{"compound": "Th2N2S", "space_group": "I4/mmm", "method": "r²SCAN", "energy of formation [eV per atom]": -2.2}
{"compound": "cubic double perovskite TaBiBa2O6", "method": "PBE", "volume [Å³ per atom]": 16}
{"compound": "ordered Sn0.125Si0.875C", "space_group": "R3m", "method": "PET-OMAD-S (machine-learned potential)", "shear modulus (Hill average) [GPa]": 152.5, "Young's modulus (Hill average) [GPa]": 364.4, "elastic constant C11 [GPa]": 422.3, "elastic constant C12 [GPa]": 108.1, "elastic constant C13 [GPa]": 59.94, "elastic constant C33 [GPa]": 490.9}
{"compound": "In4Se3S", "space_group": "Pm-3m", "system": "-1.5% uniaxial strain along [111]", "method": "r²SCAN", "remark": "without LO-TO splitting", "top optical phonon [cm⁻¹]": 154}